Calculated properties

crystal  space group  theory  remark  formation energy from the elements [eV per atom]
W2SSe3  P-3m1  DFT (r2SCAN)  doubtful: it includes the strain energy of another functional's geometry  -0.66
cubic barium stannate  Pm-3m  DFT-PBEsol  -  -2.26
TiMoCo  Ima2  DFT (r2SCAN)  -  -0.08
Cs2TlBiI6  Fm-3m  DFT-PBE  -  -1.07
PbSiCSn  P3m1  PET-OMat-S (machine-learned potential)  -  0.64
InGa3Sb4  Amm2  DFT-PBEsol  -  -0.09
SnGeSi14  Amm2  DFT-PBE  -  0.04
YIn3N4  R-3m  MACE-MPA-0 (machine-learned potential)  -  -0.22
Mg2GeSiN4  Pc  PET-OMat-S (machine-learned potential)  -  -0.93
Mn2Fe3Co3  Pmm2  DFT (r2SCAN)  doubtful: it includes the strain energy of another functional's geometry  0.43
SbNbP2I2  P-6m2  PBE+D3(BJ)  -  0.12
SrSnNb2O6  P4/mmm  DFT-PBEsol  -  -2.46